crystal	symmetry	case	functional	result
Zn3CuAg2	Cmmm, orthorhombic	(010) surface plane, 12.6 Å slab	HSE12	N(E) within ~0.2 eV of E_F 0.214 states/eV per atom
WTa5C6	C2/m, monoclinic	(110) surface plane, 8.9 Å slab	DFT (r2SCAN)	N(E) within ~0.2 eV of E_F 0.383 states/eV per atom
Ag2FeLa5	Pbam, orthorhombic	(010) surface plane, 12.2 Å slab	hybrid DFT (HSE06)	N(E) within ~0.2 eV of E_F 0.730 states/eV per atom
MgMnP	P4/nmm	(100) surface, 7.4 Å film	DFT (r2SCAN)	N(E) within ~0.2 eV of E_F 0.400 states/eV per atom; largest local magnetic moment (spin contribution) 3.386 μ_B